HSE12s predicts that YHf4Co5 [P4/mmm] has a calculated bandgap of 0.00 eV.

DFT-PBEsol gives ScZr$_{4}$Cu(110) [P4/mmm] (d$_{slab}$ = 8.9 Å) a N(E) within ~0.2 eV of E$_{F}$ of 1.444 states/eV per atom.

DFT-r2SCAN gives a neutral C interstitial in Zr4C3Si [P63/mmc] (64-atom cell) a N(E) within ~0.4 eV of E$_{F}$ of 0.224 states/eV per atom.

DFT-PBEsol predicts that neutral helium at an interstitial site in La$_{2}$Ir$_{4}$InAs$_{3}$ [P$\bar{4}$m2] (30-atom cell, μ$_{i}$ = μ$_{i}$(pure element)) has an E$_{form}$ of 1.86 eV.

HISS gives the (100) surface of InMnF3 [C2/m] (16.2 Å film) (remark: not the ground state) a calculated bandgap of 3.52 eV.

evGW0@r2SCAN gives the (10-10) surface of KRhSe2 [P-3m1] (9.9 Å film) a calculated bandgap of 1.51 eV.

HLE17 gives a neutral platinum-site vacancy in Mg$_{3}$Y$_{3}$Pt$_{2}$Al [P31m] (54 atoms/cell) a N(E) within ~0.4 eV of E$_{F}$ of 0.735 states/eV per atom.

SOGGA gives ordered Cd$_{0.5}$Hg$_{0.5}$O(11$\bar{2}$0) [R$\bar{3}$m] (d$_{slab}$ = 5.2 Å) a calculated bandgap of 1.00 eV.

mBEEF gives Cr$_{3}$AgO$_{8}$ [P$\bar{1}$] a maximum local spin moment of 2.796 μ_B.

OFR2 predicts that a mercury atom occupying an indium lattice site in L12 Pt$_{3}$In (1-in-8 replacement) has a N(E) within ~0.4 eV of E$_{F}$ of 0.739 states/eV per atom.

DFT-HSE06 gives Nb substituting for Mo (6-fold site) in WMo9Ge6 [C2] (1 in 18) an energy of substitution of -0.52 eV.

DFT-HSE06 gives Cd substituting for Au in Y4AuCu2Zn [R-3m] (1 in 4) a N(E) within ~0.4 eV of E$_{F}$ of 0.563 states/eV per atom.